{"compound": "orthorhombic Ag5Au3Sn", "space_group": "Imm2", "method": "HSE06", "formation enthalpy [eV per atom]": -0.06}
{"compound": "monoclinic ordered Ta0.5Nb0.5P", "space_group": "C2", "system": "Hf_Ta defect (site 2 of 2), sublattice concentration 1/9", "method": "MACE-MPA-0 (machine-learned potential)", "substitutional energy [eV]": -0.50}
{"compound": "La8PtAu2", "system": "(110) thin film, film thickness ~10 Å, plane indexed on the ordered lattice", "method": "PBEsol", "calculated VBM–CBM gap [eV]": 0.00}
{"compound": "orthorhombic Mn6Co5Ga(010) surface", "space_group": "Cmmm", "system": "slab thickness = 12.0 Å", "method": "HSE06", "mean density of states in a window of roughly ±0.2 eV centred on EF [states/eV per atom]": 0.264, "near-EF spin polarization [%]": -7.20, "highest spin magnetic moment among all atomic sites [μB]": 4.088}
{"compound": "tetragonal Ag2MnSnS4", "space_group": "I-4", "system": "Bi_Sn defect, sublattice concentration 1/4", "method": "HSE12s", "calculated maximum gap around the Fermi energy [eV]": 0.879, "calculated ε(lowest unoccupied) − ε(highest occupied) [eV]": 0.486, "net spin magnetisation per cell [μB]": 1, "highest spin magnetic moment among all atomic sites [μB]": 4.499, "measured": "undoped Ag2MnSnS4 (monoclinic): band gap 2.0 eV"}
{"compound": "monoclinic Sr3YPd4", "space_group": "Cm", "method": "r2SCAN", "Y–neighbour distance averaged over the 7 closest atoms [angstrom]": 3.080, "Sr–neighbour distance averaged over the 7 closest atoms [angstrom]": 3.173}
{"compound": "tetragonal Hf2CoAl8", "space_group": "P4/mmm", "system": "neutral V_Al defect (site 3 of 3), 33-atom simulation cell, with respect to the elemental phases", "method": "PET-MAD-S 1.6 (machine-learned potential)", "formation enthalpy [eV]": 2.08}
{"compound": "tetragonal Mg4Sc5Al", "space_group": "P4/mmm", "system": "neutral Al_Mg defect (8-fold site), cell size N_atoms = 40", "method": "r2SCAN+rVV10", "mean density of states in a window of roughly ±0.4 eV centred on EF [states/eV per atom]": 0.839}
{"compound": "orthorhombic Sc2S2BrI", "space_group": "Pmm2", "system": "2D sheet, 1-layer-thick film", "method": "HSE06+D3", "calculated VBM–CBM gap [eV]": 2.92}
{"compound": "Ta5RhPt4", "space_group": "P4/mmm", "system": "neutral Pt vacancy (site 2 of 2), 40-atom cell", "method": "PBEsol", "mean density of states in a window of roughly ±0.4 eV centred on EF [states/eV per atom]": 0.671}
{"compound": "hexagonal Zr5InPb3", "space_group": "P6_3/mcm", "system": "Mo_Zr defect (7-fold site), sublattice concentration 1/20", "method": "r2SCAN", "lattice constant a [angstrom]": 8.870, "length of lattice vector c [angstrom]": 5.985, "doped-site bond distance d_avg, averaged over the 7 nearest neighbours [angstrom]": 2.952, "relative change in mean atomic volume [%]": -1.126}
{"compound": "monoclinic AuCu6Sn5", "space_group": "Pm", "system": "In_Sn defect (site 4 of 5), sublattice concentration 1/10", "method": "BEEF-vdW", "mean density of states in a window of roughly ±0.4 eV centred on EF [states/eV per atom]": 0.365}
{"compound": "orthorhombic thallium nickelate (TlNiO3)", "space_group": "Pnma", "system": "(100) surface plane, slab thickness = 8.0 Å", "method": "r2SCAN", "mean density of states in a window of roughly ±0.2 eV centred on EF [states/eV per atom]": 0.122, "near-EF spin polarization [%]": 97.04, "highest spin magnetic moment among all atomic sites [μB]": 0.937}
{"compound": "rhombohedral ordered Ba0.5Sr0.5Te(11-20) surface", "space_group": "R-3m", "system": "slab thickness = 9.6 Å", "method": "HSE03", "calculated VBM–CBM gap [eV]": 2.19}
{"compound": "monoclinic Rb2Mn3S4", "space_group": "C2/m", "system": "neutral Mn_i defect, cell size N_atoms = 36", "method": "HSE06", "remark": "not the ground state", "calculated maximum gap around the Fermi energy [eV]": 1.141, "calculated ε(lowest unoccupied) − ε(highest occupied) [eV]": 0.452, "net spin magnetisation per cell [μB]": 63, "highest spin magnetic moment among all atomic sites [μB]": 4.441}
{"compound": "Ga4Se3Te3", "space_group": "Cm", "system": "(010) surface, 8.1 Å film", "method": "r2SCAN+rVV10", "calculated VBM–CBM gap [eV]": 1.81}
{"compound": "monoclinic In4Ga2P5As", "space_group": "Pm", "system": "neutral V_In defect (site 1 of 4), cell size N_atoms = 24", "method": "PBEsol", "remark": "doubtful: the moment doesn't fit the electron count, so bands are partly filled on this k-mesh", "net spin magnetisation per cell [μB]": 0.713, "highest spin magnetic moment among all atomic sites [μB]": 0.182}
{"compound": "SbN2F5", "space_group": "Immm", "system": "As substituting for N, 1 in 8", "method": "LDA", "calculated ε(lowest unoccupied) − ε(highest occupied) [eV]": 1.653}
{"compound": "tetragonal La4Cu2O(100) surface", "space_group": "I4/mmm", "system": "slab thickness = 12.3 Å", "method": "HISS", "WF [eV]": 2.46}
{"compound": "RhPt5", "system": "(100) thin film, thickness of about 10 Å, with substitution of the outermost Pt by Pd", "method": "HSE06", "calculated VBM–CBM gap [eV]": 0.00}
{"compound": "D019 Ti3In", "space_group": "P6_3/mmc", "system": "Zn_In defect, sublattice concentration 1/6", "method": "r2SCAN", "mean density of states in a window of roughly ±0.4 eV centred on EF [states/eV per atom]": 1.157}
{"compound": "WIr2In", "space_group": "P4/mmm", "system": "Ag substituting for In, 1 in 8", "method": "HSE06", "mean density of states in a window of roughly ±0.4 eV centred on EF [states/eV per atom]": 0.378}
{"compound": "monoclinic Ti11PdIr4", "space_group": "Cc", "system": "far configuration", "method": "HSE06", "mean density of states in a window of roughly ±0.4 eV centred on EF [states/eV per atom]": 0.788}
{"compound": "ilmenite nickel titanium oxide", "system": "Cu_Ni defect, x_Cu = 12.5%", "method": "PBEsol", "remark": "not the ground state; doubtful: the cell isn't fully relaxed", "net spin magnetisation per cell [μB]": 13, "highest spin magnetic moment among all atomic sites [μB]": 1.504}
{"compound": "orthorhombic LaGe5", "space_group": "Immm", "system": "neutral V_La defect, cell size N_atoms = 24", "method": "HISS", "mean density of states in a window of roughly ±0.4 eV centred on EF [states/eV per atom]": 0.350}
{"compound": "rock-salt titanium mononitride", "system": "Y_Ti defect, sublattice concentration 1/16", "method": "vdW-DF-cx", "mean density of states in a window of roughly ±0.4 eV centred on EF [states/eV per atom]": 0.392}
{"compound": "Ag4Cd2SiGeS8", "space_group": "Pm", "method": "r2SCAN", "electron effective mass m* [m_0]": 0.20}
{"compound": "monoclinic cadmium metagermanate (CdGeO3)", "space_group": "C2/c", "system": "(001) surface plane, slab thickness = 5.3 Å", "method": "HSE06", "ionization potential (IP) [eV]": 7.02}
{"compound": "tetragonal CuHg2AlSe4", "space_group": "I-4", "system": "Pb_Al defect, sublattice concentration 1/4", "method": "r2SCAN", "lattice constant a [angstrom]": 5.957, "length of lattice vector c [angstrom]": 11.73, "doped-site bond distance d_avg, averaged over the 4 nearest neighbours [angstrom]": 2.786, "relative change in mean atomic volume [%]": 3.154}
{"compound": "monoclinic TaMo4Si3", "space_group": "C2/c", "system": "neutral V_Ta defect, cell size N_atoms = 32", "method": "r2SCAN", "average outward displacement of the defect's nearest neighbors [angstrom]": -0.201, "maximum host-atom displacement [angstrom]": 0.278}
{"compound": "double perovskite La2NiRuO6", "method": "HSE06", "calculated VBM–CBM gap [eV]": 1.75}
{"compound": "tetragonal Ti3CoPd2", "space_group": "P4/mmm", "system": "neutral V_Co defect, 24-atom simulation cell, with respect to the elemental phases", "method": "AM05", "remark": "doubtful: it includes the strain energy of another functional's geometry", "formation enthalpy [eV]": 1.87}